Within r2SCAN meta-GGA, Ta2Nb3C5 (C2/m) is found to have an average C-site bond length (6 nearest neighbors) of 2.239 Å.